DFT results

| Formula | Case | Functional | Remark | Isotropic part of the ⁷⁷Se hyperfine interaction [MHz] | Anisotropic ⁷⁷Se hyperfine coupling constant b (A∥ = a + 2b) [MHz] |
|---|---|---|---|---|---|
| Si | Al–Se complex (Al(Si)–Se(Si)), charge 0, spin 1/2, about C3v symmetry, nucleus: Se with 3 Si at 2.50 to 2.51 Å and 1 Al at 2.55 Å, part of the defect, 2.5 Å from the atom with the most spin | HSE06 | probably depends on the cell's size; the isotropic part lacks core polarization; in a test radical the isotropic part was over 25% off the all-electron value | 1370 | 17.0 |